Calculated properties

formula; symmetry; theory; result
Zn3SnO5; Pmn2_1, No. 31; PET-MAD, harmonic, on a structure that the potential relaxed and DFT didn't; "MLIP-predicted lowest ω_opt(Γ) (< 0 if imaginary) 36 cm^-1; highest Γ-point phonon frequency without LO-TO splitting (machine-learning potential) 701 cm^-1; lowest cell-doubling zone-boundary phonon frequency (MLIP, imaginary modes shown as negative) 18 cm^-1; largest imaginary phonon frequency from a machine-learning potential (given as negative, 0 if none) 0 cm^-1; maximum phonon frequency (machine-learning potential) 717 cm^-1; average phonon frequency from a machine-learning interatomic potential 337 cm^-1"
La3Nb2Ge2; P4/nmm; PET-OMat, harmonic, on a structure that the potential relaxed and DFT didn't; "MLIP-predicted lowest ω_opt(Γ) (< 0 if imaginary) 20 cm^-1; highest Γ-point phonon frequency without LO-TO splitting (machine-learning potential) 232 cm^-1; lowest cell-doubling zone-boundary phonon frequency (MLIP, imaginary modes shown as negative) -32 cm^-1; largest imaginary phonon frequency from a machine-learning potential (given as negative, 0 if none) -32 cm^-1; maximum phonon frequency (machine-learning potential) 232 cm^-1"
ZrRuP2; Pbcn, No. 60; PET-MAD, harmonic, on a structure that the potential relaxed and DFT didn't; "MLIP-predicted lowest ω_opt(Γ) (< 0 if imaginary) 112 cm^-1; highest Γ-point phonon frequency without LO-TO splitting (machine-learning potential) 412 cm^-1; lowest cell-doubling zone-boundary phonon frequency (MLIP, imaginary modes shown as negative) 67 cm^-1; largest imaginary phonon frequency from a machine-learning potential (given as negative, 0 if none) 0 cm^-1; maximum phonon frequency (machine-learning potential) 417 cm^-1; average phonon frequency from a machine-learning interatomic potential 236 cm^-1"
YNbCo; P4/nmm, No. 129; PET-MAD, harmonic, on a structure that the potential relaxed and DFT didn't; "MLIP-predicted lowest ω_opt(Γ) (< 0 if imaginary) 95 cm^-1; highest Γ-point phonon frequency without LO-TO splitting (machine-learning potential) 246 cm^-1; lowest cell-doubling zone-boundary phonon frequency (MLIP, imaginary modes shown as negative) -33 cm^-1; largest imaginary phonon frequency from a machine-learning potential (given as negative, 0 if none) -33 cm^-1; maximum phonon frequency (machine-learning potential) 260 cm^-1"
ScGa2N3; Imm2, No. 44; PET-MAD, harmonic, on a structure that the potential relaxed and DFT didn't; "MLIP-predicted lowest ω_opt(Γ) (< 0 if imaginary) 66 cm^-1; highest Γ-point phonon frequency without LO-TO splitting (machine-learning potential) 755 cm^-1; lowest cell-doubling zone-boundary phonon frequency (MLIP, imaginary modes shown as negative) 38 cm^-1; largest imaginary phonon frequency from a machine-learning potential (given as negative, 0 if none) 0 cm^-1; maximum phonon frequency (machine-learning potential) 761 cm^-1; average phonon frequency from a machine-learning interatomic potential 399 cm^-1"
Sn2MoO4; P4_2/m, No. 84; PET-MAD, harmonic, on a structure that the potential relaxed and DFT didn't; "MLIP-predicted lowest ω_opt(Γ) (< 0 if imaginary) 59 cm^-1; highest Γ-point phonon frequency without LO-TO splitting (machine-learning potential) 678 cm^-1; lowest cell-doubling zone-boundary phonon frequency (MLIP, imaginary modes shown as negative) 16 cm^-1; largest imaginary phonon frequency from a machine-learning potential (given as negative, 0 if none) 0 cm^-1; maximum phonon frequency (machine-learning potential) 678 cm^-1; average phonon frequency from a machine-learning interatomic potential 305 cm^-1"
ScAg2Sn; P3m1, No. 156; PET-MAD, harmonic, on a structure that the potential relaxed and DFT didn't; "MLIP-predicted lowest ω_opt(Γ) (< 0 if imaginary) 9 cm^-1; highest Γ-point phonon frequency without LO-TO splitting (machine-learning potential) 218 cm^-1; lowest cell-doubling zone-boundary phonon frequency (MLIP, imaginary modes shown as negative) -18 cm^-1; largest imaginary phonon frequency from a machine-learning potential (given as negative, 0 if none) -18 cm^-1; maximum phonon frequency (machine-learning potential) 218 cm^-1"
MnAl3Ge; Pmm2, No. 25; PET-OMat, harmonic, on a structure that the potential relaxed and DFT didn't; "MLIP-predicted lowest ω_opt(Γ) (< 0 if imaginary) 39 cm^-1; highest Γ-point phonon frequency without LO-TO splitting (machine-learning potential) 382 cm^-1; lowest cell-doubling zone-boundary phonon frequency (MLIP, imaginary modes shown as negative) 15 cm^-1; largest imaginary phonon frequency from a machine-learning potential (given as negative, 0 if none) 0 cm^-1; maximum phonon frequency (machine-learning potential) 422 cm^-1; average phonon frequency from a machine-learning interatomic potential 224 cm^-1"